First-principles data

Task: estimate the HSE06 ΔSCF on r2SCAN+rVV10 geometries result for a Si atom (in C6H18Cl2GeSbSi2; bonded to 3 C and Sb; one of 2 alike) of the adsorbed product of the step O-GeCl3* + Sb(SiMe3)3 → O-GeCl2(Sb(SiMe3)2)* + SiMe3Cl (earlier: GeCl4 binds at O-H and loses Cl as HCl) on α-cristobalite SiO2(101) with 4.9 single silanols per nm² (coverage 0.61 per nm²) (remark: its lab check passed, but had no case like this; the product may have lower forms; less sure, as electrons probably drifted into a level that the hole pulls down).
Answer: Si 2p3/2 BE (vs. E_vac of the adsorbate-free surface, one-point calibration to experiment) 105.70 eV and silicon 2p3/2 core-electron binding energy shift (ΔCEBE) from the same level in the substrate -3.00 eV

Q: What does PBEsol ΔSCF on r2SCAN+rVV10 geometries give for a surface Si atom (bonded to 3 N, and to N of the adsorbate; 0.2 Å below the adsorbate-free surface's top heavy atom; one of 2 alike) beside reacted SiMe2(NMe2)2 (split into C6H17N2Si (on N and Si) and H (on N)) on beta-Si3N4 (0001) (clean surface) (surface coverage 0.67 nm⁻²) (remark: its lab check passed, but had no case like this; the surface is metastable, as it has a lower form; other products may be lower)?
A: The Si 2p3/2 BE (vs. E_vac of the adsorbate-free surface, one-point calibration to experiment) is 107.40 eV and the silicon 2p3/2 core-electron binding energy shift (ΔCEBE) from the same level in the substrate is 0.68 eV.